Zn segregant at the N-terminated Rh(111)/WC-type TaN(0001) coincidence interface, solute occupying the most open Rh site, one per 1.00 nm², surface cells matched 16:13, rotated by 13.9°, TaN strained 1.5% and 1.5% by r²SCAN (remark: not checked against measurements; an idealized interface, with no sites tried inside the TaN) → energy of the segregated solute minus that of the solute on a substitutional site in bulk Rh -0.10 eV
Hf located at the Σ5 (001) twist grain boundary of fcc Rh, one solute per 0.72 nm² of GB, occupying the most loosely packed Rh site by r²SCAN (remark: this method missed its lab check) → energy of the segregated solute minus that of the solute on a substitutional site in bulk Rh -0.43 eV